Calculated properties

## surface of dried amorphous SiO2, with exposed Si atoms under strain and 1.4 free OH per square nanometre, C atom (in C3H9HfO3; bonded to 3 H and O; C-O 1.45 Å) of reacted Hf(OMe)4 (split into C3H9HfO3 (on O and Si) and CH3O (on Si)), coverage = 0.69/nm2
r2SCAN on r2SCAN+rVV10 geometries results
remark: one small patch, and a learned potential made the glass; the surface is metastable, as it has a lower form; other products may be lower
Bader charge of C (ground state): 0.40 e
Bader charge of C (with the core hole, counting its charge): -0.61 e
adsorbate's gain of Bader electrons with the core hole (which overstates the charge transfer): 0.13

## gaseous dicarbonyl(cyclopentadienyl)(ethyl)ruthenium (RuCpEt(CO)2), C atom (bonded to O and Ru; one of 2 alike), single molecule in vacuum
r2SCAN on r2SCAN+rVV10 geometries results
Bader charge of C (ground state): 0.97 e
Bader charge of C (with the core hole, counting its charge): 0.36 e

## 4H-SiC (P63mc), interstitial F, 4H polytype, charge +1
DFT (r2SCAN) results
Bader charge of C (one atom 1.5 Å from the defect's centre): -1.54 e
Bader charge of Si (one atom 1.7 Å from the defect's centre): 2.83 e
Bader charge of C (one atom 2.3 Å from the defect's centre): -2.73 e
Bader charge of Si (one atom 2.4 Å from the defect's centre): 2.75 e
Bader charge of Si (one atom 2.5 Å from the defect's centre): 2.75 e
Bader charge of C (one atom 2.6 Å from the defect's centre): -2.76 e

## uncovered (111) face of iridium, C atom (bonded to H and 2 C, and to Ir of the surface; one of 6 alike) of intact adsorbed benzene, coverage = 0.98/nm2
r2SCAN on r2SCAN+rVV10 geometries results
Bader charge of C (ground state): -0.09 e
Bader charge of C (with the core hole, counting its charge): -1.17 e
adsorbate's gain of Bader electrons with the core hole (which overstates the charge transfer): 0.86
range of the initial-state C 1s shifts over the like atoms (highest less lowest): 0.29 eV

## bare monoclinic HfO2(-111), C atom (bonded to H and 2 C, and to Hf of the surface) of intact adsorbed acetylacetone (enol), coverage 0.76 per nm²
r2SCAN on r2SCAN+rVV10 geometries results
remark: at best metastable, as a reacted form is lower
Bader charge of C (ground state): -0.15 e
Bader charge of C (with the core hole, counting its charge): -1.21 e
adsorbate's gain of Bader electrons with the core hole (which overstates the charge transfer): 0.26

## clean (001) face of TiSi2 in the C54 structure, C atom (in C4F3; bonded to F and C, and to Si of the surface) of reacted hexafluorobutadiene (split into C4F3 (on Si and Ti) and 3 × F (on Ti)), coverage = 0.64/nm2
r2SCAN on r2SCAN+rVV10 geometries results
remark: the thin slab distorts; the surface is metastable, as it has a lower form; other products may be lower
Bader charge of C (ground state): -0.15 e
Bader charge of C (with the core hole, counting its charge): -0.79 e
adsorbate's gain of Bader electrons with the core hole (which overstates the charge transfer): 0.82

## uncovered (111) face of rhodium, C atom (in C8H24N4Ta; bonded to 3 H and N; one of 8 alike) of reacted Ta(NMe2)5 (split into C8H24N4Ta (on Rh) and C2H6N (on Rh)), coverage = 1.01/nm2
r2SCAN on r2SCAN+rVV10 geometries results
remark: other products may be lower; the hole is probably overscreened in this small cell; a charge-transfer final state, so the main line may lie higher
Bader charge of C (with the core hole, counting its charge): -0.76 e
adsorbate's gain of Bader electrons with the core hole (which overstates the charge transfer): 0.80

## uncovered (110) face of molybdenum, C atom (in C2H6Al; bonded to 3 H and Al, and to Mo of the surface) of reacted AlMe2Cl (split into C2H6Al (on Mo) and Cl (on Mo)), coverage = 0.89/nm2
r2SCAN on r2SCAN+rVV10 geometries results
remark: other products may be lower
Bader charge of C (ground state): -0.77 e
Bader charge of C (with the core hole, counting its charge): -1.39 e
adsorbate's gain of Bader electrons with the core hole (which overstates the charge transfer): 0.67

## ZrO2(-111) (monoclinic, clean surface), C atom (in C2H3O2; bonded to 2 O and C) of reacted acetic acid (split into C2H3O2 (on Zr) and H (on O)), coverage = 0.75/nm2
r2SCAN on r2SCAN+rVV10 geometries results
remark: other products may be lower; less sure, as electrons probably drifted into a level that the hole pulls down
Bader charge of C (with the core hole, counting its charge): 0.47 e
adsorbate's gain of Bader electrons with the core hole (which overstates the charge transfer): 0.28

## clean (100)-oriented TiN surface, C atom (bonded to 3 H and C; one of 2 alike) of intact adsorbed tricarbonyl(2,3-dimethylbutadiene)ruthenium, coverage = 0.86/nm2
r2SCAN on r2SCAN+rVV10 geometries results
remark: the hole is probably overscreened in this small cell; a charge-transfer final state, so the main line may lie higher
Bader charge of C (with the core hole, counting its charge): -1.10 e
adsorbate's gain of Bader electrons with the core hole (which overstates the charge transfer): 0.62

## beta-trisilicon tetranitride (P63/m), C–C complex (C_N–C_N), charge 0, on the N site with 3 Si at 1.73 Å, atom: C with 1 C at 1.70 Å and 3 Si at 1.88 Å, part of the defect
DFT (r2SCAN) results
Bader charge of C (ground state): -2.05 e

## hydroxylated α-Al2O3(0001) termination with 15.3 μ-OH/nm², C atom (in C9H17N2Zr; bonded to 3 H and N; one of 4 alike) of the adsorbed product of the step O-H* + ZrCp(NMe2)3 → O-Zr(C5H5)(NMe2)2* + HNMe2, coverage = 0.73/nm2
r2SCAN on r2SCAN+rVV10 geometries results
remark: the product may have lower forms
Bader charge of C (ground state): 0.39 e
Bader charge of C (with the core hole, counting its charge): -0.74 e
adsorbate's gain of Bader electrons with the core hole (which overstates the charge transfer): 0.11
range of the initial-state C 1s shifts over the like atoms (highest less lowest): 0.27 eV

## H/Ru(0001) (1 ML, fcc hollow), C atom (in C11H24N3Zr, which has no bond to the surface; bonded to H, 2 C and Zr; one of 5 alike) of reacted ZrCp(NMe2)3 (turned into C11H24N3Zr (with H from the slab, with no bond to the surface)), coverage = 0.99/nm2
r2SCAN on r2SCAN+rVV10 geometries results
remark: other products may be lower
Bader charge of C (ground state): -0.19 e
range of the initial-state C 1s shifts over the like atoms (highest less lowest): 0.32 eV

## clean (10-10)-oriented AlN surface, C atom (bonded to 3 H and N; one of 2 alike) of intact adsorbed SiMe3(NMe2), coverage = 1.08/nm2
r2SCAN on r2SCAN+rVV10 geometries results
remark: at best metastable, as a reacted form is lower
Bader charge of C (ground state): 0.24 e
Bader charge of C (with the core hole, counting its charge): -0.83 e
adsorbate's gain of Bader electrons with the core hole (which overstates the charge transfer): 0.14
range of the initial-state C 1s shifts over the like atoms (highest less lowest): 0.12 eV

## clean amorphous InGaZnO4 surface, C atom (in C4H10Al; bonded to 2 H, C and Al; C-C 1.53 Å, C-Al 1.97 Å) of reacted AlEt3 (split into C4H10Al (on O) and C2H5 (on Ga)), coverage = 0.86/nm2
r2SCAN on r2SCAN+rVV10 geometries results
remark: one small patch, and a learned potential made the glass; other products may be lower
Bader charge of C (ground state): -0.68 e
Bader charge of C (with the core hole, counting its charge): -1.31 e
adsorbate's gain of Bader electrons with the core hole (which overstates the charge transfer): 0.13

## dimerized Si(100) (2×1) with a monolayer of F, one on each dimer atom, C atom (in CH3; bonded to 3 H, and to Si of the surface) of reacted GaMe3 (split into C2H6Ga (on Si) and CH3 (on Si)), coverage = 0.85/nm2
r2SCAN on r2SCAN+rVV10 geometries results
remark: other products may be lower
Bader charge of C (ground state): -0.58 e
Bader charge of C (with the core hole, counting its charge): -1.41 e
adsorbate's gain of Bader electrons with the core hole (which overstates the charge transfer): 0.24